Within GGA-PBEsol, the point defect Re_Fe in bcc iron (Im-3m, cubic) (1 in 32) (remark: doubtful) is found to have a ΔE_sub of 0.02 eV.
The point defect Sc_Ta in TaMoS2Se2 (P3m1, trigonal) (1 in 4) was studied in PBE+D3(BJ), where its ΔE_sub equals -0.45 eV.
The point defect Sb_Ge (site 3 of 3) in ordered Ge0.75Si0.25O2 (Pmmm, orthorhombic) (1 in 12) was studied in r²SCAN, where its ΔE_sub equals 3.72 eV.
The point defect Cu_Au in beta-Ti3Au (Pm-3n, cubic) (1 in 8) was studied in optB86b-vdW (remark: doubtful: it includes the strain energy of another functional's geometry), where its ΔE_sub equals 1.37 eV.